Simulation summary

With rev-vdW-DF2, we obtain for the B penetration TS at NiAl(100) (Al-terminated) (boron coverage 1.5 nm⁻², connecting the most favorable sites at most 2.15 Å and 2.15–4.3 Å beneath the surface) (remark: run without spin, though it may be magnetic) a frozen-host vibration frequency of the boron atom for the softer of its two modes transverse to the path of 597 1/cm and a vibrational wavenumber of B in the frozen host (upper of two modes normal to the path) of 786 1/cm.